Calculated properties

Formula  System  Method  Remark  Quadrupole coupling C_Q of ⁷¹Ga [MHz]  Field-gradient asymmetry η
low-density amorphous structure of InGaZnO4 at 4.75 grams per cubic centimetre  Ga atom (bonded to 4 O; 3.57 Å from the defect) at interstitial H (charge +1; as a hydroxyl; nearest metals Zn at 2.6 Å, In at 2.6 Å, In at 2.7 Å, Ga at 3.3 Å and Ga at 3.6 Å)  r2SCAN meta-GGA  such values missed their lab check; a learned potential made the glass; includes a lasting rearrangement of the glass; the sign means little, as η is near 1  4.2  0.99